Calculated properties

A neutral vacancy on the C sublattice (V_C) in Sc3PtC in Imma, no. 74 (relative to the pure elements, supercell of 30 atoms) was studied in MACE-MPA-0 (machine-learned potential), where its defect formation energy equals 1.3 eV.
Within DFT (r2SCAN), a FeCo3(11-20) slab in R-3m, no. 166 (6.2 Å thick) is found to have a work function of 4.3 eV.
Within DFT (r2SCAN), AuAl in P63/mcm, no. 193 is found to have a ΔEf of -0.3 eV atom⁻¹. In experiments on AuAl (β), the formation enthalpy is -77.4 kJ/mol.
Within rVV10, an atomically thin sheet of PbZnSeTe in P3m1, no. 156 (2 ML) (remark: doubtful) is found to have an IP of 5.5 eV.
Within DFT-PBEsol, neutral C on the N site (C_N) in NbMoCN in P-6m2, no. 187 (32-atom simulation cell) (remark: doubtful: the cell isn't fully relaxed) is found to have an electronic DOS in a window of about ±0.4 eV centered on the Fermi energy of 0.371 states/eV per atom.
A substitutional Sn impurity at the Al site (Sn_Al) in ScCu4Al in F-43m, no. 216 (sublattice concentration 1/4) was studied in MACE-MPA-0 (machine-learned potential), where its substitution energy E_sub equals 0.2 eV.
A neutral vacancy on the Nb sublattice (v_Nb) in VNbCSn in P-6m2, no. 187 (relative to the pure elements, supercell of 32 atoms) was studied in MACE-MPA-0 (machine-learned potential), where its defect formation energy equals 3.2 eV.
Within HISS+SOC, MgPb4S2Se3 in R3m, no. 160 is found to have a calculated smallest direct gap of 0.585 eV.
ordered Ni3Si3.5Ge0.5 in Pm, no. 6 was studied in PET-OMat-S (machine-learned potential), where its volume per atom equals 13 Å³ per atom.
Within Stillinger-Weber (force field), HgZn4S4Se in Imm2 is found to have a lowest optical phonon frequency at Γ (imaginary shown as negative) of 49.33 cm-1.
Within DFT-PBEsol, a NbFeNiGa(1 0 0) slab in I-4m2, no. 119 (7.7 Å thick) is found to have a work function of 4.3 eV.
Within PET-MAD-S 1.6 (machine-learned potential), Mg3S2Te in Cm, no. 8 is found to have a ΔEf of -1.4 eV atom⁻¹.
an ordered MgS0.5Se0.5(0 1 0) slab in Pmmn, no. 59 (10.6 Å thick) was studied in DFT (LDA), where its IP equals 5.2 eV.
SrAgGa6 in P4/mmm, no. 123 was studied in DFT-PBEsol, where its ΔEf equals -0.3 eV atom⁻¹.
Within DFT (r2SCAN), an AgCuF6(11-20) slab in R-3, no. 148 (7.9 Å thick) is found to have a largest local spin magnetic moment μ_spin of 0.036 Bohr magnetons.
a RuFe2Al3(1 1 0) slab in P4/mmm, no. 123 (6.2 Å thick) was studied in SevenNet-l3i5 (machine-learned potential), where its surface energy per unit area equals 2.0 J/m2.